DFT results

| formula | symmetry | system | theory | magnetization M [μ_B/atom] |
|---|---|---|---|---|
| Ti4CoCu | P4/mmm | +1% biaxial strain parallel to (110), zero out-of-plane strain | SCAN+rVV10 | 0.13 |